Formula	Space group	System	Theory	Remark	Maximum local spin moment [μB]
tetragonal cesium rhodium oxide Cs4RhO4	I4/m, No. 87	(100) surface plane, 12.9 Å thick film	sX-LDA	not the ground state	1.825
tetragonal potassium chromium oxide K3CrO8	I-42m, No. 121	-	DFT (r2SCAN)	-	1.120